Within DFT-LDA, ZnSiAs2 (zinc silicon arsenide) [No. 160] is found to have a density of states within about 0.4 eV of the Fermi level of 0.169 states/eV per atom.

Within r²SCAN, Pd substituting for Ni (site 4 of 4) in PtNi7 [C2/m] (14.3% Pd) is found to have a density of states within about 0.4 eV of the Fermi level of 1.091 states/eV per atom, a spin polarisation near the Fermi level of -72.26 %, a net spin moment of the cell of 5.237 μB and a largest spin moment on one atom of 0.899 μB.

Ti3Se4 [No. 176] was studied in GGA-PBEsol, where its density of states within about 0.4 eV of the Fermi level equals 0.555 states/eV per atom.

Within GGA-PBE, Pt2Co3Mn3 [No. 99] (remark: not the ground state) is found to have a density of states within about 0.4 eV of the Fermi level of 1.074 states/eV per atom, a spin polarisation near the Fermi level of -28.45 % and a largest spin moment on one atom of 3.473 μB.

Within GGA-PBE, Si_Al in AlOs2W [No. 225] (1 in 8) is found to have a density of states within about 0.4 eV of the Fermi level of 0.588 states/eV per atom.

Pt substituting for Co in fluorite-type CoSi2 [Fm-3m] (1 in 8) was studied in GGA-PBE, where its density of states within about 0.4 eV of the Fermi level equals 0.299 states/eV per atom.

Al4NiPt2Co [No. 38] (under +1.5% of biaxial strain in the (001) plane (on the ordered crystal's own axes)) was studied in r²SCAN, where its density of states within about 0.4 eV of the Fermi level equals 0.458 states/eV per atom.

W2V2S7Se [No. 6] was studied in r²SCAN (remark: doubtful), where its density of states within about 0.4 eV of the Fermi level equals 0.442 states/eV per atom.

Ir substituting for Co in CoNi [P-6m2] (1 in 18) was studied in r²SCAN, where its density of states within about 0.4 eV of the Fermi level equals 0.959 states/eV per atom, its spin polarisation near the Fermi level equals -69.21 %, its net spin moment of the cell equals 43.52 μB and its largest spin moment on one atom equals 1.891 μB.

A (10-10)-oriented surface of CoAl (cobalt aluminide) [No. 194] (4.6 Å film) was studied in GGA-PBEsol (remark: doubtful: the cells may differ in a second way, such as a distortion that only some of them made, so their differences needn't come from the stated change), where its density of states within about 0.4 eV of the Fermi level equals 0.948 states/eV per atom, its spin polarisation near the Fermi level equals -18.93 % and its largest spin moment on one atom equals 0.506 μB.

V_Cl^{0} in Ni3PSn2Cl [No. 160] (28-atom cell) was studied in GGA-PBEsol, where its density of states within about 0.4 eV of the Fermi level equals 0.555 states/eV per atom.

In_Ge in Co2YGe2 [No. 139] (1 in 10) was studied in rev-vdW-DF2 (remark: doubtful: the average over energy may be far from the value at the Fermi level itself, and can even change the other way), where its density of states within about 0.4 eV of the Fermi level equals 0.651 states/eV per atom.